DFT results

According to r2SCAN, the 197Au Mössbauer spectrum of CaAu2Zn10 (space group Fmmm, orthorhombic) has a Mössbauer quadrupole splitting of gold of -1.48 mm/s, an EFG tensor eigenvalue V_zz for Au of -13.9 ×10²¹ V/m² and an Au-site field-gradient asymmetry parameter of 0.13.
At the r²SCAN+rVV10 with HSE06 band edges level, F incorporated on the O sublattice in TaOI2 (space group C2/m, monoclinic) (host decomposition products as atomic reservoirs) (remark: further charges may be stable) shows a defect formation energy at mid-gap of -0.16 eV.
At the r²SCAN+rVV10 level, monolayer Sb2Te3 stacked on monolayer BiBrTe shows an interface dipole energy of 0.005 eV.
According to HSE06, TlMn4O8 (space group C2/m, monoclinic) has a maximum absolute site-projected moment within Mn spheres of 3.47 μ_B.
At the r²SCAN+rVV10 with HSE06 band edges level, I-42d MgGeAs2(001) on F-43m InAs(100) (remark: not checked against measurements) shows an E_v(MgGeAs2) - E_v(InAs) of -0.25 eV.
At the r²SCAN with HSE06 band edges level, Co on Ti's site in Sr6TiO8 (space group Fm-3m) (in the growth that favours it most) (remark: further charges may be stable) shows a defect formation energy at mid-gap of 0.57 eV.
At the r²SCAN+SOC level, Fe5Ni5Ir2 (space group C2/m, monoclinic) shows an orbital moment μ_L of Ir for spins parallel to [0.35 0 1] of 0.063 μ_B and an Ir orbital magnetic moment (spin quantization axis along b) of 0.075 μ_B.
According to HSE06, Ag2PtO4 (space group C2/m, monoclinic) has a maximum absolute site-projected moment within O spheres of 0.54 μ_B, a maximum absolute site-projected moment within Pt spheres of 0.39 μ_B and a maximum absolute site-projected moment within Ag spheres of 0.19 μ_B.